First-principles data

Q: What does HSE06 (relaxed in HSE06) give for F interstitial in an amorphous In-Ga mixed oxide (In:Ga = 3:1 by moles of metal) (site where it relaxes to a fluoride ion in the -1 charge state, F coordinated to Ga (1.98 Å) and In (2.24 Å), Fermi level at the CBM, relative to ½F2) (remark: a learned potential made the glass; not checked against measurements; one site in one model; includes a lasting rearrangement of the glass)?
A: The formation energy (charge -1) is -2.63 eV.

Task: estimate the RPBE//rev-vdW-DF2 result for atomic H adsorbed on Ni-terminated δ-Ni2Si(100) (axes b < a < c) precovered with 11.5 H per nm² (1.05 nm² of surface per periodic cell) (remark: the same calculation in rev-vdW-DF2 missed its lab check on clean surfaces).
Answer: formation energy (against H2(g)) 0.24 eV and change in adsorption energy from the clean surface (positive if weaker) 0.42 eV

Q: What does DFT (r2SCAN) give for a Ge monovacancy in the vicinity of the Si0.75Ge0.25(001)/SiO2 interface with Si0.75Ge0.25 epitaxially strained to Si (EF at the VBM of Si0.75Ge0.25, vs. Ge, 6.1 Å into the Si0.75Ge0.25 from interface 2, site bonded to 1 Ge + 3 Si) (remark: one site in one model; a nearby site is lower; a lower state of another sort isn't counted; not checked against measurements)?
A: The formation energy (charge +1) is 3.80 eV and the formation energy (charge 0) is 3.64 eV.

Q: What does DFT (r2SCAN) give for an O vacancy near the interface of amorphous La2O3 on amorphous SiO2 (0.8 Å into the amorphous La2O3 from interface 2, at a site bonded to 3 La + 1 Si, Fermi level at the VBM of amorphous La2O3, against O2 molecules) (remark: one site in one model; a nearby site is lower; a lower state of another sort isn't counted; a lower structure may be missing; not checked against measurements)?
A: The formation energy (charge +2) is 3.55 eV.

Task: estimate the DFT (r2SCAN) result for near-interfacial O_i defect in an a-SiO2/a-InGaZnO4 stack (1.2 Å into the amorphous InGaZnO4 from interface 1, bonded to 1 In + 1 O at charge +2, bonded to 2 Ga + 1 In at charge -2, Fermi level at the VBM of amorphous InGaZnO4, against O2 molecules) (remark: one site in one model; not converged with the cell's size; not checked against measurements).
Answer: formation energy (charge -2) 3.15 eV

Task: estimate the r2SCAN+rVV10//rev-vdW-DF2 result for CH2CH2OH on Mo(110) in the presence of preadsorbed EtCp (2.3 ligands/nm²) (1.75 nm² of surface per periodic cell) (remark: the same calculation in rev-vdW-DF2 missed its lab check on clean surfaces).
Answer: formation energy (against CH4(g), H2O(g) and H2(g)) 1.71 eV

Task: estimate the rev-vdW-DF2 result for AlH(CH3) adsorbed on an Al/Ni-terminated NiAl(110) slab already carrying 2.4 dmap per nm² (1.64 nm² cell, dmap: 1-dimethylamino-2-propoxide) (remark: this method missed its lab check on clean surfaces; the layer has a lower arrangement that the search missed).
Answer: formation energy (against Al(s) and CH4(g)) -1.08 eV

Task: estimate the RPBE//rev-vdW-DF2 result for CHOH on the hfac-covered Ru(0001) surface (1.3 hfac nm⁻²) (1.59 nm² cell, hfac: hexafluoroacetylacetonate) (remark: the same calculation in rev-vdW-DF2 missed its lab check on clean surfaces).
Answer: formation energy (against CH4(g), H2O(g) and H2(g)) 1.90 eV

Q: What does r2SCAN+rVV10//rev-vdW-DF2 give for CHCHCCCH adsorbed on Co/Si-terminated CoSi2(110) (remark: the same calculation in rev-vdW-DF2 missed its lab check; the surface itself rearranges)?
A: The formation energy (against CH4(g) and H2(g)) is 6.73 eV.

Q: What does hybrid DFT (HSE06) give for V_Si near the interface of SiO2 on strain-relaxed Si0.25Ge0.75(001) (2.4 Å deep on the Si0.25Ge0.75 side of interface 1, 2 Ge + 2 Si nearest neighbours, EF = E_VBM(Si0.25Ge0.75), referenced to elemental Si) (remark: one site in one model; includes a wider rearrangement of the stack; not converged with the cell's size; not checked against measurements)?
A: The formation energy (charge -2) is 3.85 eV.

Q: What does hybrid DFT (HSE06) give for an O vacancy near the interface of SiO2 on 4H-SiC(1-100) (2.0 Å into the amorphous SiO2 from interface 1, at a site bonded to 2 Si, Fermi level at the VBM of 4H-SiC, against O2 molecules) (remark: one site in one model; a nearby site is lower; a lower state of another sort isn't counted; not checked against measurements)?
A: The formation energy (charge 0) is 5.18 eV and the formation energy (charge -2) is 13.02 eV.

Task: estimate the DD-PBE0 result for self-trapped holes (a peroxide at charge +2) in amorphous Ga-Zn oxide (Ga:Zn = 2:1) (mean over sites at the top of the valence band, Fermi level at the conduction band minimum, against the perfect film) (remark: a learned potential made the glass; not checked against measurements, and a related check on crystals missed).
Answer: formation energy (charge +2) 6.00 eV

Task: estimate the RPBE//rev-vdW-DF2 result for CH2CHCHCH on Rh(100) (remark: the same calculation in rev-vdW-DF2 missed its lab check).
Answer: formation energy (against CH4(g) and H2(g)) 4.21 eV

Q: What does hybrid DFT (HSE06) give for a substitutional chlorine impurity (Cl_O) in amorphous In2O3 (mean over 3 sites with 4 In around the defect's anion, Fermi level at the conduction band minimum, against ½Cl2 and ½O2) (remark: a learned potential made the glass; not checked against measurements; some sites trap no further electrons)?
A: The formation energy (charge +1) is 1.50 eV.

Task: estimate the optB88-vdW//rev-vdW-DF2 result for Ir(cyclo[CCHCHCHCH])(cod) adsorbed on Ir(100) (cod: 1,5-cyclooctadiene) (remark: the same calculation in rev-vdW-DF2 missed its lab check; an adsorbate's ring lies on the surface, and has nearly left its metal).
Answer: formation energy (against Ir(s), CH4(g) and H2(g)) 9.62 eV

Q: What does DFT (r2SCAN) give for Ga_Al near the Al2O3/cation-terminated In0.5Ga0.5As(001) interface (2.0 Å into the amorphous Al2O3 from interface 2, the lower cation-terminated (001) face of In0.5Ga0.5As against Al2O3, at a site bonded to 4 O, Fermi level at the VBM of In0.5Ga0.5As, against α-Ga and fcc Al) (remark: one site in one model; includes a wider rearrangement of the stack; not checked against measurements)?
A: The formation energy (charge 0) is 2.57 eV.

Task: estimate the DD-PBE0 result for H interstitial in an amorphous In-Nb mixed oxide (In:Nb = 5:1 by moles of metal) (mean over sites, EF = E_CBM, vs. ½H2) (remark: a learned potential made the glass; not checked against measurements; single trapped electrons weren't searched, and may be lower in hybrids).
Answer: formation energy (charge +1) -0.34 eV and formation energy (charge -1, counting only the hydride at -1) 0.67 eV

Task: estimate the hybrid DFT (HSE06) result for C_i point defect near the SiO2-on-Si3N4 interface (1.3 Å into the amorphous SiO2 from interface 2, bonded to 1 N + 1 O + 1 Si at charge +2, bonded to 1 O + 2 Si at charge -2, Fermi level at the VBM of amorphous Si3N4, against graphite) (remark: one site in one model; its depth differs with its charge; not checked against measurements).
Answer: formation energy (charge +2) 2.74 eV and formation energy (charge +1) 3.25 eV

Q: What does HISS give for near-interfacial H_i defect in an a-Al2O3/a-SiO2 stack (d = 2.6 Å from interface 1 into a-Al2O3, bonding: 1 O (q = +1), 2 Al (q = -1), EF = VBM of a-Al2O3, reference: molecular H2) (remark: one site in one model; its depth differs with its charge; not checked against measurements)?
A: The formation energy (charge -1) is 4.84 eV.

Q: What does r2SCAN+rVV10//rev-vdW-DF2 give for the CN adsorbate on the CoAl(110) slab with mixed Al–Co termination and a pre-existing adlayer of 6.6 AlCl units per nm² (0.91 nm² of surface per periodic cell) (remark: the same calculation in rev-vdW-DF2 missed its lab check on clean surfaces; an adsorbed state may be short-lived; the slab's lower magnetic state isn't used)?
A: The formation energy (against CH4(g), NH3(g) and H2(g)) is 2.05 eV and the change in adsorption energy from the clean surface (positive if weaker) is 0.32 eV.

Q: What does optB88-vdW//rev-vdW-DF2 give for Al(N(CH3)2)(acac) adsorbed on Al/Cu-terminated θ-CuAl2(101) (acac: acetylacetonate) (remark: the same calculation in rev-vdW-DF2 missed its lab check)?
A: The formation energy (against Al(s), CH4(g), H2O(g), NH3(g) and H2(g)) is 2.98 eV.

Q: What does r2SCAN+rVV10//rev-vdW-DF2 give for atomic Ir adsorbed on Al/Ir-terminated IrAl(110) precovered with 4.9 AlCl per nm² (1.02 nm² of surface per periodic cell) (remark: the same calculation in rev-vdW-DF2 missed its lab check on clean surfaces; the layer rearranges into a higher form than its reference, and a lower one may exist)?
A: The formation energy (against Ir(s)) is -0.21 eV and the change in adsorption energy from the clean surface (positive if weaker) is -2.03 eV.

Task: estimate the RPBE//rev-vdW-DF2 result for SiI2N(CH3)2/HfSi(210) (Si termination, lattice parameters b < c < a) (remark: the same calculation in rev-vdW-DF2 missed its lab check; some starts fell apart, so it may be short-lived).
Answer: formation energy (against CH4(g), NH3(g), SiH4(g), HI(g) and H2(g)) -0.33 eV

Task: estimate the hybrid DFT (HSE06) result for Hf-site In near the a-HfO2/a-InGa3Zn2O8 interface (d = 0.6 Å from interface 2 (a-HfO2 side), 6-coordinated by O, EF = EV of a-InGa3Zn2O8, reservoirs tetragonal In and hcp Hf) (remark: one site in one model; includes a wider rearrangement of the stack; not converged with the cell's size; a hybrid's energy for a metal is a doubtful reference; not checked against measurements).
Answer: formation energy (charge +1) 5.35 eV

Task: estimate the HSE06 (relaxed in HSE06) result for (O2)_i in amorphous In–Ga–Zn–O (In:Ga:Zn = 5:1:3) (at a site beside a void where it rests at charge 0 as a triplet O2 molecule, with O bonded to Zn at 2.18 Å, Zn at 2.28 Å, and O bonded to In at 2.60 Å, Fermi level at the conduction band minimum, against O2 gas) (remark: a learned potential made the glass; not checked against measurements, and a related check on crystals missed; without dispersion; one site in one model).
Answer: formation energy (charge -1) 0.44 eV and formation energy (charge -2) 0.13 eV

Q: What does DFT (r2SCAN) give for H interstitial near the Ge(001) interface with HfO2 (0.5 Å into the Ge from interface 2, the lower (001) face of Ge against HfO2, bonded to 1 O at charge +1, bonded to 1 O at charge -1, Fermi level at the VBM of Ge, against H2 molecules) (remark: one site in one model; not checked against measurements)?
A: The formation energy (charge 0) is 1.65 eV.

Q: What does optB88-vdW//rev-vdW-DF2 give for CH2C(O)CHC(CH)O on the Al/Ru-terminated (110) surface of RuAl (remark: the same calculation in rev-vdW-DF2 missed its lab check)?
A: The formation energy (against CH4(g), H2O(g) and H2(g)) is 4.74 eV.

Q: What does HISS give for V_In near the interface of coherently strained In0.5Ga0.5As on InP(001) (8.1 Å into the In0.5Ga0.5As from interface 1, at a site bonded to 4 As, Fermi level at the VBM of In0.5Ga0.5As, against tetragonal In) (remark: one site in one model; the defect moves or rebonds away from this site; a hybrid's energy for a metal is a doubtful reference; not checked against measurements)?
A: The formation energy (charge +3) is 2.84 eV, the formation energy (charge +2) is 3.28 eV and the formation energy (charge 0) is 4.37 eV.

Task: estimate the HISS result for a Si vacancy near the interface of Si2N2O on Si(001) (3.5 Å into the Si from interface 1, at a site bonded to 4 Si, Fermi level at the VBM of Si, against Si) (remark: one site in one model; a broken-symmetry spin state; not checked against measurements).
Answer: formation energy (charge +1) 4.27 eV and formation energy (charge 0) 4.41 eV

Task: estimate the rev-vdW-DF2 result for SiH2Cl adsorbed on an IrSi(011) slab (axes b < a < c), Si-terminated and precovered with 8.9 Cl per nm² (1.57 nm² of surface per periodic cell) (remark: this method missed its lab check on clean surfaces; the layer rearranges into a higher form than its reference, and a lower one may exist).
Answer: formation energy (against SiH4(g), HCl(g) and H2(g)) -1.60 eV and change in adsorption energy from the clean surface (positive if weaker) 0.83 eV

Task: estimate the r2SCAN+rVV10//rev-vdW-DF2 result for Ni(CH3CH(CH2)NC(CH3)NCH(CH3)CH3) adsorbed on Ni/Si-terminated NiSi(010) (axes b < a < c) (remark: the same calculation in rev-vdW-DF2 missed its lab check).
Answer: formation energy (against Ni(s), CH4(g), NH3(g) and H2(g)) 4.51 eV

Task: estimate the RPBE//rev-vdW-DF2 result for CH3CH2CHC adsorbed on Al/Cu-terminated η2-CuAl(001) (axes b < c < a) (remark: the same calculation in rev-vdW-DF2 missed its lab check).
Answer: formation energy (against CH4(g) and H2(g)) 5.10 eV